Computed values

1. O vacancy with added H near the interface of monoclinic HfO2(001) on amorphous SiO2, within monoclinic HfO2, 5.9 Å away from interface no. 1: TASK (remark: one site in one model; a metastable level in HSE06; the same calculation in HSE06 missed its lab check) trap energy above the monoclinic HfO2 valence band, +1/0 transition 5.01 eV